PBEsol gives the (001) surface of TiNiSi in P4/nmm (18.6 Å film) (remark: doubtful: it includes the strain energy of another functional's geometry) a specific surface energy of 2.0 J/m^2.
PBE gives the (110) face of PtNiGeSi in P4mm (9.4 Å thin film) (remark: doubtful: it includes the strain energy of another functional's geometry) a specific surface energy of 0.6 J/m^2.
LDA gives the (110) face of PtSn4 in Ccce (8.3 Å thin film) a specific surface energy of 0.8 J/m^2.
PBEsol gives the (110) face of TiNbCN in P4/mmm (8.7 Å thin film) a specific surface energy of 1.6 J/m^2.